DFT results

Calculations on an O vacancy with added S near the interface of amorphous SiO2 on amorphous InGaZnO4 (0.3 Å into the amorphous SiO2 from interface 1) with TASK (remark: one site in one model; the passivant doesn't stay bonded at the defect; includes a wider rearrangement of the stack; its depth differs with its charge; the same calculation in HSE06 missed its lab check) yield an E_t − E_v (+4/+2), a-InGaZnO4 of 0.16 eV.